Calculated properties

With r2SCAN+rVV10, we obtain for tetragonal sodium tantalum oxide a highest AO figure of merit for longitudinal acoustic waves of 0.72 10⁻¹⁵ s³/kg, a largest Brillouin scattering figure of merit n⁷p²/ρv of 56.4 10⁻⁹ m² s/kg, a mean refractive index change per unit pressure of -0.42 10⁻³ per GPa and a largest stress-optical coefficient of 6.22 per TPa.

With r2SCAN+rVV10, we obtain for the (110) surface of Zr3In in Pm-3m an electron work function of 4.0 eV.

Calculations on wolframite-type MgMoO4 in P2/c with DFT (r2SCAN) yield a formation energy from the elements of -2.5 eV atom⁻¹. Experimentally, MgMoO4 (C2/m) has a formation enthalpy of -329.9 kcal/mol (298 K).

With DFT (r2SCAN), we obtain for the (21-31) surface plane of Al3Ta2Hf2 in P6/mmm a surface energy per unit area of 2.2 J/m².

Calculations on Ca3N in P63/mcm (wavelength: 1064, thickness: 10) with PBEsol, from the optical spectrum yield an ωp,intra of 3.23 eV.

Calculations on the (111) surface plane of SnAg3Mg in Cmcm with DFT (r2SCAN) yield an electron work function of 4.1 eV.

Calculations on α-NaFeO2-type HfSrN2 with HSEsol yield a cell volume per atom of 14 Å^3/atom.

Calculations on FeErSi in P4/nmm with DFT (r2SCAN) yield a ratio of the second-largest to the largest principal plasma energy of 1, a solar absorptance of a flat surface of 50 %, a light transmittance τv of a layer of thickness 10 nm under daylight illumination of 35 %, a −Re(ε)/Im(ε) at a wavelength of 633 nm of 0.00, a reflectivity at 633 nm of 49 % and a reflectivity difference ΔR between polarisations at λ = 633 nm of 8 points.